1. NiSc6Te2 (P-62m): DFT (r2SCAN) (remark: the magnetic order is undecided) net spin moment 0.1 μB per atom
2. chalcopyrite SnMgP2, (001) slab: r2SCAN+rVV10 surface energy per unit area 1.0 J/m^2
3. ordered Mg0.8Cd0.2Se (R3m): r2SCAN+rVV10 density 3.79 g/cm³, signed distance to the hull of all other phases (positive above) 21 meV per atom, atomization energy per atom 3.51 eV atom⁻¹
4. HgSr35Ba18O54 (P1): hybrid DFT (HSE06) calculated energy band gap 3.3 eV
5. Ca2Mn2C2N (C2/m): DFT (r2SCAN) site magnetic moment (max.) 1.79 Bohr magnetons, magnetization 0.00 T, magnitude of the spin polarization at the Fermi level 0.00 %, energy advantage of parallel spin alignment over the best alternative arrangement -148 meV per magnetic atom
6. Mo2Ta5 (I4/mmm): DFT (r2SCAN) calculated energy band gap 0.0 eV
7. PtSi15C16 (I-42m), nonmagnetic calculation: DFT (r2SCAN) volume 11 Å^3/atom
8. YZrNi2 (P21/m): DFT (r2SCAN) density 6.78 g/cm³, signed distance to the hull of all other phases (positive above) 7 meV per atom, atomization energy per atom 5.19 eV atom⁻¹, total density of states (TDOS) at E_F 0.68 per eV per atom
9. AgCeAs2 (P4/nmm): DFT (r2SCAN) E_form -0.9 eV atom⁻¹
10. Ga2CuAsS2 (I-4m2): a fit to the RPA's screening (on r2SCAN's bands) range-separation parameter 1.25 Å⁻¹
11. Hf3BN2 (Cmcm): DFT (r2SCAN) volume 12 Å^3/atom
12. Bi3RhMn (Cmmm): r2SCAN+rVV10 energy barrier for interlayer sliding 4.22 meV Å⁻², energy barrier for interlayer sliding at the more resistant gap if two exist 4.22 meV Å⁻²
13. ZrSr4O6 (R-3c), (11-20) slab: DFT (r2SCAN) (remark: on (11−20), C next to Sr, H to O) DFT-r2SCAN energy of side-by-side CH4 dissociation products 0.37 eV
14. Zr3Tm (P63/mmc): DFT (r2SCAN) (remark: 4f moments left out) net spin moment 0.0 μB per atom
15. Heusler AlZrNi2: DFT (r2SCAN) modulus of rigidity 36 GPa, Young's modulus 100 GPa
16. LaHSiO3 (P-62c): DD-r2SCANH with spin-orbit coupling minimum direct energy gap less the fundamental gap with the dielectric-dependent hybrid DD-r²SCANH 0.07 eV